Calculated properties

With RPBE, we obtain for interstitial H at the coincidence interface of tetragonal MoSi2(110) with O-terminated α-quartz SiO2(0001) (1.59 nm² of interface per solute atom, surface cell ratio 9:7, relative rotation 19°, residual SiO2 strain 4.4% / 4%) (remark: the same calculation in r2SCAN missed its lab check; an idealized interface, with no sites tried inside the SiO2; the partner has distorted; the conductor would break within itself first; the fracture surfaces are metastable; the bare oxygen-rich face may have a lower form) a free-surface minus interface segregation energy per solute atom (Rice-Wang, negative = embrittling), with the solute on the MoSi2 fracture surface of -0.09 eV. With PBEsol, we obtain for Sc at the Cu(111)/TiN(111) coincidence interface with N-terminated TiN (0.66 nm² of interface per solute atom, surface cell ratio 4:3, relative rotation 30°, residual TiN strain -2.4% / -2.4%) (remark: the same calculation in r2SCAN missed its lab check; an idealized interface, with no sites tried inside the TiN; the two sides sheared, so it depends on the coverage) a free-surface minus interface segregation energy per solute atom (Rice-Wang, negative = embrittling), with the solute on the TiN fracture surface of -2.29 eV. Calculations on P-for-Ru substitution at the Σ7 (321)[-111] STGB of CsCl-type RuAl (one segregated atom for every 1.00 nm² of boundary) with r2SCAN (remark: not checked against measurements; the host has moments that may be an artifact) yield a ΔW_sep per solute atom (Rice-Wang), solute at the most stable site of either fracture surface, negative for embrittlement of -1.58 eV, a change in work of separation per unit area (solute at its most stable site on either fracture surface) of -0.25 J/m2 and a ΔE_seg,surf vs substitutional site in bulk RuAl, most stable site on either fracture surface, negative if bound of -2.94 eV. With r2SCAN, we obtain for carbon at the coincidence-lattice interface between the (111) face of Rh and the (001) face of TiN (1.00 nm² of interface per solute atom, surface cell ratio 16:11, relative rotation 4.3°, residual TiN strain 2.4% / -0.8%) (remark: this method missed its lab check; an idealized interface, with no sites tried inside the TiN; the host has moments that may be an artifact) a Rice-Wang change in work of separation per solute atom, solute on the Rh fracture surface (negative if embrittling) of -0.12 eV and a Δ(2γ_int), solute on the Rh fracture surface of -0.02 J/m2. Calculations on Sb in place of Si at the coincidence heterointerface of tetragonal MoSi2(110) and N-terminated 2H (wurtzite) AlN(000-1) (0.71 nm² of interface per solute atom, surface cell ratio 4:9, relative rotation 0.1°, residual AlN strain -2.8% / -3.1%) with PBEsol (remark: the same calculation in r2SCAN missed its lab check; an idealized interface, with no sites tried inside the AlN; may depend strongly on the coverage; the conductor would break within itself first; the fracture surfaces are metastable; includes a transfer of charge that parted faces wouldn't have) yield a free-surface minus interface segregation energy per solute atom (Rice-Wang, negative = embrittling), with the solute on the AlN fracture surface of -4.69 eV. With RPBE, we obtain for interstitial H at the coincidence interface of tetragonal MoSi2(110) with β-Si3N4(0001) (0.53 nm² of interface per solute atom, surface cell ratio 3:1, relative rotation 29.9°, residual Si3N4 strain 3.1% / 2.8%) (remark: the same calculation in r2SCAN missed its lab check; an idealized interface, with no sites tried inside the Si3N4; the fracture surfaces are metastable; holds only for this coverage, as the guest rebuilds the face; includes a transfer of charge that parted faces wouldn't have) a free-surface minus interface segregation energy per solute atom (Rice-Wang, negative = embrittling), with the solute on the Si3N4 fracture surface of -0.65 eV. With PBEsol, we obtain for W substituting for Si at the (114)[1-10] symmetric tilt grain boundary in C11b MoSi2 (one solute atom per 0.81 nm²) (remark: not checked against measurements; the fracture surfaces are metastable) a ΔW_sep per solute atom (Rice-Wang), solute at the most stable site of either fracture surface, negative for embrittlement of 0.59 eV. Calculations on Sn substituting for Si at the (211) twin boundary in C11b WSi2 (one segregated atom for every 0.85 nm² of boundary) with PBEsol (remark: not checked against measurements) yield a change in ideal work of separation per segregant atom, Rice-Wang thermodynamic model, segregant remaining at its as-fractured site (negative if embrittling) of -0.45 eV.